Calculated properties

According to DD-PBE0 on HSE06 geometries, the As–vacancy pair in cubic diamond (C) (charge 0, spin 1/2, about C2h symmetry, nucleus: C with 3 C at 1.51 to 1.55 Å and 1 As at 1.99 Å, 2.74 Å from the atom with the most spin, mean of 2 alike) has a carbon-13 contact hyperfine coupling of -14.4 MHz, an axial component b of the carbon-13 hyperfine tensor (A∥ = a + 2b) of -1.85 MHz and a net unpaired spin inside the atomic Voronoi polyhedron of -0.015 electrons.

According to DD-PBE0 on HSE06 geometries, a complex of a F-for-C substitution and a Si-site vacancy in 4H-SiC (4H polytype, charge -2, spin 1/2, on the hexagonal site of Si and the quasi-cubic site of C, about C1 symmetry, nucleus: C with 3 Si at 1.83 to 1.84 Å, with the most spin) has a carbon-13 contact hyperfine coupling of 112 MHz, an axial component b of the carbon-13 hyperfine tensor (A∥ = a + 2b) of 58.3 MHz and a net unpaired spin inside the atomic Voronoi polyhedron of 0.653 electrons.

According to HSE06 hybrid DFT, a complex of a C-for-N substitution and a C-for-Si substitution in β-Si3N4 (charge 0, spin 1/2, on the N site with 3 Si at a mean 1.73 Å, about Cs symmetry, nucleus: C with 3 N at 1.53 to 1.54 Å and 1 C at 1.55 Å, part of the defect, 1.55 Å from the atom with the most spin) has a carbon-13 contact hyperfine coupling of -32.4 MHz, an axial component b of the carbon-13 hyperfine tensor (A∥ = a + 2b) of 0.52 MHz, a net unpaired spin inside the atomic Voronoi polyhedron of -0.007 electrons, a s-projected spin magnetization within the atom's PAW sphere of -0.005 electrons and a PAW-sphere p spin population of the atom of -0.019 electrons.